{"formula": "ScNiH4", "sg": "Cmc21", "xc": "linear response in r²SCAN", "electron-phonon coupling parameter λel-ph": 0.35}
{"formula": "Mg₂Al₂S₅", "sg": "P-3m1, #164", "xc": "TASK", "theoretical smallest vertical gap minus fundamental gap at the TASK level [eV]": 0.59}
{"formula": "AcAs", "sg": "Fm-3m, #225", "case": "temperature: 300, bands: hse06, carriers: holes, doping: 19", "xc": "strained cells' levels (r²SCAN, without spin-orbit coupling)", "valence-band deformation potential [eV]": 2.8}
{"formula": "TmMg₃Au₂(121) surface", "sg": "Pmc2₁, #26", "xc": "DFT-r2SCAN", "surface energy [J/m²]": 1.03}
{"formula": "Zr₂CuSb₃", "sg": "P2₁/m, #11", "xc": "r²SCAN+rVV10", "B0 [GPa]": 92}
{"formula": "LaCuTe₂", "sg": "P2₁/c, #14", "xc": "TASK", "theoretical smallest vertical gap minus fundamental gap at the TASK level [eV]": 0.00}
{"formula": "ScInTe3", "sg": "Pnma", "case": "(001) surface", "xc": "DFT-r2SCAN", "surface energy [J/m²]": 0.10}
{"formula": "PdAl₂", "sg": "Fm-3m, #225", "xc": "DFT-r2SCAN", "frequency of the lowest-lying optic mode at the zone centre [1/cm]": 241, "frequency of the highest optical mode at q = 0 neglecting LO–TO splitting [1/cm]": 279}